DFT results

GGA-PBEsol predicts that In₇P₄As₃ (Cm, no. 8) (+2.4% (001) biaxial strain) has a distance from phosphorus to the furthest atom in its first coordination sphere of 2.598 Å and an ε_zz (z normal to the (001) plane) of -1.529 %.
GGA-PBE gives BaPSe3 (P21/c) (-0.8% uniaxial strain along [001]) a distance from phosphorus to the furthest atom in its first coordination sphere of 2.274 Å and a ⟨ε_⊥⟩ of 0.296 %.
GGA-PBE predicts that Ga₃P₂As (Imm2, no. 44) (+2.4% axial strain in the [001] direction) has a distance from phosphorus to the furthest atom in its first coordination sphere of 2.406 Å and a ⟨ε_⊥⟩ of -0.672 %.
GGA-PBEsol gives LaAsP2 (C2/m) (+3% biaxial strain in the (010) plane) a distance from phosphorus to the furthest atom in its first coordination sphere of 2.417 Å and an ε_zz (z normal to the (010) plane) of -2.357 %.
GGA-PBEsol predicts that Ga5P2As3 (Cm) (+1.5% uniaxial strain along [100]) has a distance from phosphorus to the furthest atom in its first coordination sphere of 2.389 Å and a ⟨ε_⊥⟩ of -0.286 %.
GGA-PBE predicts that MnP-type tungsten monophosphide (Pnma, no. 62) (+0.75% (001) biaxial strain) has a distance from phosphorus to the furthest atom in its first coordination sphere of 2.839 Å and an ε_zz (z normal to the (001) plane) of -0.582 %.
GGA-PBE gives K₂NaGaP₂ (Ibam, no. 72) (+1.5% axial strain in the [010] direction) a distance from phosphorus to the furthest atom in its first coordination sphere of 2.483 Å and a ⟨ε_⊥⟩ of -0.419 %.
GGA-PBEsol predicts that gamma-phosphorus(V) nitride (Imm2, no. 44) (P = 2 GPa) has a distance from phosphorus to the furthest atom in its first coordination sphere of 1.743 Å and a volume change of -1.742 %.
r2SCAN meta-GGA gives Ga₂Al₂N₂AsP (P2, no. 3) (+1.5% (001) biaxial strain) a distance from phosphorus to the furthest atom in its first coordination sphere of 2.325 Å and an ε_zz (z normal to the (001) plane) of -1.355 %.
GGA-PBE gives Al6P2As3Sb (Cm) (+1.6% uniaxial strain along [001]) a distance from phosphorus to the furthest atom in its first coordination sphere of 2.431 Å and a ⟨ε_⊥⟩ of -0.292 %.
GGA-PBEsol predicts that ordered Ta₀.₅Nb₀.₅P (Pmm2, no. 25) (-3% (001) biaxial strain) has a distance from phosphorus to the furthest atom in its first coordination sphere of 2.500 Å and an ε_zz (z normal to the (001) plane) of 3.125 %.
GGA-PBEsol predicts that InAlPSb (Pmm2, no. 25) (-1% axial strain in the [001] direction) has a distance from phosphorus to the furthest atom in its first coordination sphere of 2.578 Å and a ⟨ε_⊥⟩ of 0.339 %.
GGA-PBEsol predicts that BiAlPAs (Pmm2, no. 25) (P = 1 GPa) has a distance from phosphorus to the furthest atom in its first coordination sphere of 2.357 Å and a volume change of -1.692 %.
GGA-PBE gives In₂Ga₂PSbAs₂ (C2, no. 5) (+1.5% axial strain in the [010] direction) a distance from phosphorus to the furthest atom in its first coordination sphere of 2.595 Å and a ⟨ε_⊥⟩ of -0.471 %.
GGA-PBEsol predicts that ordered InP₀.₆Sb₀.₄ (Cm, no. 8) (+1.2% (001) biaxial strain) has a distance from phosphorus to the furthest atom in its first coordination sphere of 2.603 Å and an ε_zz (z normal to the (001) plane) of -1.119 %.
GGA-PBE gives ordered AlP₀.₈₇₅As₀.₁₂₅ (Pmm2, no. 25) (+1% axial strain in the [010] direction) a distance from phosphorus to the furthest atom in its first coordination sphere of 2.404 Å and a ⟨ε_⊥⟩ of -0.251 %.
GGA-PBE predicts that ScGa2BP4 (Pm) (at 8 GPa) has a distance from phosphorus to the furthest atom in its first coordination sphere of 2.428 Å and a volume change of -8.997 %.
GGA-PBEsol gives ordered Ga₀.₇₅Al₀.₂₅P (Amm2, no. 38) a distance from phosphorus to the furthest atom in its first coordination sphere of 2.361 Å.
r2SCAN meta-GGA predicts that In3PAsSb (Cm) (+3% uniaxial strain along [100]) has a distance from phosphorus to the furthest atom in its first coordination sphere of 2.607 Å and a ⟨ε_⊥⟩ of -0.655 %.
GGA-PBE predicts that ordered InP₀.₅As₀.₅ (Cm, no. 8) (-2% axial strain in the [100] direction) has a distance from phosphorus to the furthest atom in its first coordination sphere of 2.612 Å and a ⟨ε_⊥⟩ of 0.563 %.
GGA-PBEsol predicts that LiYAgP2 (Pmmm) (+1% uniaxial strain along [010]) has a distance from phosphorus to the furthest atom in its first coordination sphere of 2.208 Å and a ⟨ε_⊥⟩ of -0.321 %.
GGA-PBEsol gives Ba₂Fe₄P₃Br₃ (Amm2, no. 38) (+3% axial strain in the [100] direction) a distance from phosphorus to the furthest atom in its first coordination sphere of 2.293 Å and a ⟨ε_⊥⟩ of -1.136 %.
GGA-PBE predicts that ordered GaP₀.₇₅Sb₀.₂₅ (Amm2, no. 38) (+1% axial strain in the [100] direction) has a distance from phosphorus to the furthest atom in its first coordination sphere of 2.478 Å and a ⟨ε_⊥⟩ of -0.216 %.
GGA-PBE gives MgAgP (Pnma, no. 62) a distance from phosphorus to the furthest atom in its first coordination sphere of 2.989 Å.
GGA-PBE predicts that SbGa₂P₂As (Imm2, no. 44) has a distance from phosphorus to the furthest atom in its first coordination sphere of 2.381 Å.
GGA-PBE gives ZnAl₂P₂I₂ (C2, no. 5) (+2% (001) biaxial strain) a distance from phosphorus to the furthest atom in its first coordination sphere of 2.337 Å and an ε_zz (z normal to the (001) plane) of -1.379 %.
GGA-PBEsol predicts that SD-Li₂PNO₂ (+1% (010) biaxial strain) has a distance from phosphorus to the furthest atom in its first coordination sphere of 1.642 Å and an ε_zz (z normal to the (010) plane) of -0.537 %.
GGA-PBE predicts that Ta₂VMoP₄ (Pm, no. 6) (-2% axial strain in the [010] direction) has a distance from phosphorus to the furthest atom in its first coordination sphere of 2.936 Å and a ⟨ε_⊥⟩ of 0.423 %.
rev-vdW-DF2 predicts that CrMnP2S6 (C2) (+0.5% biaxial strain in the (001) plane) has a distance from phosphorus to the furthest atom in its first coordination sphere of 2.199 Å and an ε_zz (z normal to the (001) plane) of -0.261 %.
rev-vdW-DF2 gives GaB₃N₃P (Pmm2, no. 25) a distance from phosphorus to the furthest atom in its first coordination sphere of 1.880 Å.
GGA-PBEsol predicts that TaWMo4P6 (Pmm2) (-0.8% biaxial strain in the (010) plane) has a distance from phosphorus to the furthest atom in its first coordination sphere of 2.484 Å and an ε_zz (z normal to the (010) plane) of 0.529 %.
GGA-PBE predicts that GaAl₃PAs₃ (Cm, no. 8) (-0.8% axial strain in the [010] direction) has a distance from phosphorus to the furthest atom in its first coordination sphere of 2.411 Å and a ⟨ε_⊥⟩ of 0.189 %.